First-principles data

* TiNbWN3 (P-6), neutral W-on-Ti antisite, 36-atom cell, from the pure elements: HSE (remark: doubtful: it includes the strain energy of another functional's geometry) defect formation enthalpy ΔHf 3.3 eV
* Si7C (No. 121), neutral silicon-site vacancy (VSi) (site 2 of 3), 32-atom cell, Si-rich: DFT-LDA (remark: doubtful: it includes the strain energy of another functional's geometry) defect formation enthalpy ΔHf 3.4 eV
* ZnPt5 (No. 123), substitutional nickel impurity at the platinum site (NiPt) (site 2 of 3), 1 in 20: r2SCAN+SOC DOS within ~0.4 eV of EF 1.002 states/eV per atom
* CmPd3 (No. 221), neutral palladium-site vacancy (VPd), 32-atom cell, Cm-rich: r²SCAN defect formation enthalpy ΔHf 0.3 eV
* (100) BiKO2 surface (No. 15), 15.9 Å film: mTASK E_vac − E_CBM 1.6 eV
* Mn2TiSb (No. 225): PET-OMat-S (machine-learned potential) Voigt–Reuss–Hill shear modulus 87.22 GPa, Hill Young's modulus EH 224.8 GPa, elastic constant C11 262.5 GPa, elastic constant C12 135.2 GPa, elastic constant C44 107.7 GPa, Poisson's ratio (Hill) 0.289
* MoCr, (110) film, about 10 Å thick: HSE DOS within ~0.2 eV of EF 0.555 states/eV per atom
* AgSbS (No. 62): GGA-PBEsol Voigt–Reuss–Hill shear modulus 12.92 GPa, Hill Young's modulus EH 35.74 GPa, Poisson's ratio (Hill) 0.383, isotropic aggregate VP 3.501 km/s, speed of sound (shear waves, polycrystal) 1.526 km/s, Debye temperature ΘD from the average sound velocity 172.9 K
* silicon carbide (No. 156), substitutional bromine impurity at the carbon site (BrC) (site 5 of 5), 1 in 20: MACE-MPA-0 (machine-learned potential) energy of substitution 4.6 eV
* Zn3Pd (No. 12): r²SCAN DOS within ~0.4 eV of EF 0.272 states/eV per atom
* BeZn3Se4 (R3m), (11-20) surface, 9.7 Å film: HISS E_vac − E_CBM 3.2 eV
* BiSnCuSe3 (No. 11), neutral copper on the tin site (CuSn), 24-atom cell, from the pure elements: HSE (remark: doubtful: it includes the strain energy of another functional's geometry) defect formation enthalpy ΔHf 1.1 eV